Computed values

Q: What does r2SCAN+rVV10 with HSE06 band edges give for Ag on Sb's site in orthorhombic Sb2Se3 (Pnma) (on the 4c site with 6 Se neighbours at a mean 2.95 Å, in the growth that favours it most, with chemical potentials relative to the elements of -0.16 eV for Ag and -0.65 eV for Sb) (remark: a lower state may be missing; not checked against measurements)?
A: The formation energy with Fermi level at valence band top (charge 0) is 0.94 eV, the formation energy with Fermi level at valence band top (charge -1) is 1.18 eV, the formation energy with Fermi level at valence band top (charge -2) is 1.65 eV and the formation energy with Fermi level in mid gap is 0.23 eV.

Q: What does B2GP-PLYP-D3(BJ)//ωB97X-D3(BJ) give for the gas-phase ion-pair formation e⁻ + Zr(GeH3)(NMe2)3 → Zr(NMe2)3⁺ + GeH3⁻ + e⁻ (remark: not checked against measurements)?
A: The thermochemical threshold energy at 0 K is 6.63 eV.

Task: estimate the HSE06 result for the Zn_Si-Ni_i complex in Si-I (lowest formation energy configuration for each q) (remark: the spin is unsure).
Answer: change in formation energy at a hydrostatic volume change of -1.5% (charge 0) 54 meV, change in formation energy at a hydrostatic volume change of +1.5% (charge 0) -56 meV, change in formation energy at -2% biaxial strain in the (001) plane in the most favourable orientation (charge 0) 70 meV, change in formation energy at +2% biaxial strain in the (001) plane in the most favourable orientation (charge 0) -113 meV, change in formation energy at -1% strain under uniaxial stress along [110] in the most favourable orientation (charge 0) -15 meV and change in formation energy at +1% strain under uniaxial stress along [110] in the most favourable orientation (charge 0) -56 meV

Q: What does r2SCAN-D4/SMD//B3LYP-D4 give for the splitting of the Si–N linkage of Si(NHSiH3)F2-NHSiH3 (a molecular model of silicon nitride) by a pair of HF molecules in aqueous media (associative mechanism, 3 additional explicit waters, preformed etchant complex at 1 mol/L) (remark: this method missed its lab check; the change with temperature is unreliable; ωB97M-V's Si-N barriers are far below those from measured etch rates)?
A: The log10 of the Eyring rate per bond in s⁻¹ (80 °C, 1 mol/L of preassociated etchant) is 6.3.

Q: What does r2SCAN + one-dimensional multiphonon theory with HSE06 coupling give for a V_O center in theta-Al2O3 (oxygen site having 3 aluminum neighbours, mean distance 1.79 Å, excess of spin-up over spin-down worth 0 μB at charge 0 and 1 μB at charge -1) (remark: one charge would lose its carrier to a band; such values missed their lab check badly, and real capture can be far faster)?
A: The direct multiphonon capture cross-section at 300 K (electron capture at charge 0) is 1.9e-19 cm².

Task: estimate the transition-state theory with Eckart tunneling on ωB97M-V//ωB97X-D3(BJ) result for the gas-phase protolysis Rh(hfac)(CO)2 + CH3CH(CH3)OH → Rh(CH3CH(CH3)O)(CO)2 + Hhfac (Hhfac: hexafluoroacetylacetone (enol), hfac: hexafluoroacetylacetonate) (remark: this method missed its lab check on rates; a lower saddle may exist).
Answer: log10 of the reaction probability per collision (100 °C, high-pressure limit) -24.6, log10 of the reaction probability per collision (200 °C, high-pressure limit) -20.8, log10 of the reaction probability per collision (300 °C, high-pressure limit) -18.2 and log10 of the reaction probability per collision (400 °C, high-pressure limit) -16.5

Q: What does rev-vdW-DF2 give for cyclo[CH(SiH)CHCHCHCH] adsorbate on the Mo/Si-terminated (110) surface of the tetragonal polymorph of MoSi2 (remark: this method missed its lab check)?
A: The formation energy (against SiH4(g), CH4(g) and H2(g)) is 4.03 eV.

Q: What does G0W0@ωB97X-D3(BJ)//ωB97X-D3(BJ) give for gaseous Si(OMe)3(acac) (name: (acetylacetonato)trimethoxysilane) (remark: not checked against measurements)?
A: The binding energy of occupied level 22 (counted from the highest, with levels of like energy grouped) is 21.6 eV, the binding energy of occupied level 23 (counted from the highest, with levels of like energy grouped) is 22.3 eV, the binding energy of occupied level 24 (counted from the highest, with levels of like energy grouped) is 23.2 eV, the binding energy of occupied level 25 (counted from the highest, with levels of like energy grouped) is 24.5 eV, the binding energy of occupied level 26 (counted from the highest, with levels of like energy grouped) is 25.4 eV and the binding energy of occupied level 27 (counted from the highest, with levels of like energy grouped) is 29.7 eV.

Task: estimate the RPBE result for a 3-atom Sb cluster on bare ZrN(100) (lowest form found, unreacted with the surface) (remark: the same calculation in r2SCAN+rVV10 missed its lab check).
Answer: binding energy per atom against isolated adatoms (positive if bound) 0.04 eV and binding energy per atom against free atoms (positive if bound) 2.62 eV

Task: estimate the RPBE on rescaled r2SCAN geometries result for a Br_i center in VSi2 (No. 180) (ground-state site, kick-out geometry with Br on the Si site, Br neighbors: 5 V and 9 Si, matrix Si shifted off-lattice, Br source gas: Br2) (remark: not checked against measurements; the lowest interstitial has a host atom off its site, which may take a high barrier to reach; in the undisturbed crystal it would dissolve less, bind to vacancies much more strongly and perhaps move faster).
Answer: solution energy (without zero-point energy) 7.91 eV and solution energy (with zero-point energy from r2SCAN) 7.93 eV

Q: What does PBEsol on HSE06 geometries give for a Cr_Al center in wurtzite AlN (No. 186) (charge +1, spin 1, about C3v symmetry, nucleus: Al with 4 N at 1.88 to 1.93 Å, 3.11 Å from the atom with the most spin, mean of 3 alike) (remark: the isotropic part lacks core polarization)?
A: The isotropic ²⁷Al hyperfine coupling a is 6.27 MHz and the axial ²⁷Al hyperfine coupling b (A∥ = a + 2b) is 0.93 MHz.

Task: estimate the HSE06 result for a Mg_Hf center in ferroelectric orthorhombic HfO2 (charge -1, spin 1/2, about C1 symmetry, nucleus: Hf with 7 O at 2.02 to 2.26 Å, 2.26 Å from the atom with the most spin) (remark: this charge is never the stable one; the electron may be partly the host's own; the isotropic part lacks core polarization).
Answer: isotropic ¹⁷⁷Hf hyperfine coupling a -15.3 MHz and axial ¹⁷⁷Hf hyperfine coupling b (A∥ = a + 2b) -0.70 MHz

Task: estimate the r2SCAN+rVV10 result for a shorted capacitor of wurtzite Al0.67Sc0.33N (0001) between Al(111) electrodes (8 cation planes thick, ordered alloy with zigzag chains of the rarer cation, fcc Al strained to fit the film, abrupt single-domain model, polarized from bottom to top, with one N moved from the film's outermost layer into the electrode at the top interface, one per 55 Å², neutral cell, planes counted from the interface that the polarization points away from) (remark: not checked against measurements; an electrode reconstructed).
Answer: out-of-plane polar cation-anion offset in cation plane 7 0.49 Å and out-of-plane polar cation-anion offset in cation plane 8 0.58 Å

Q: What does optB88-vdW//rev-vdW-DF2 give for Br loss from adsorbed ScBr3 to give ScBr2* and Br* on the Al/Sc termination of Al3Sc(111) in the presence of preadsorbed Sc (10.3 atoms nm⁻²) (supercell area of 1.16 nm²) (remark: the same calculation in rev-vdW-DF2 missed its lab check on clean surfaces' barriers; an adsorbed state may be short-lived; it may split as it lands)?
A: The activation barrier from the adsorbed reactant is 0.28 eV.

Q: What does BEEF-vdW on rev-vdW-DF2 geometries give for an ordered monolayer of the alcohol C8H18O (R-OH → RO* + H*, R = octyl, H* on a surface anion) on unpassivated (010) face of β-Ga2O3 (packing density 1.46 molecules/nm², 1 per supercell) (remark: not checked against measurements; the uncoated surface has a lower, rebuilt form; includes a rearrangement of the surface)?
A: The reaction energy per molecule (from the uncoated surface and the gas, negative if favourable) is -2.86 eV.

Task: estimate the rev-vdW-DF2 result for gaseous Ti(C12H21Si)2(NH2) (C12H21Si has SMILES Cc1c(C)c([Si](C)(C)C)[c-](C)c1C) (from the P-1 crystal, 2 f.u. per primitive cell).
Answer: dipole moment 0.16 D, mean Ti-N bond length 1.951 Å and mean Ti-C bond length 2.404 Å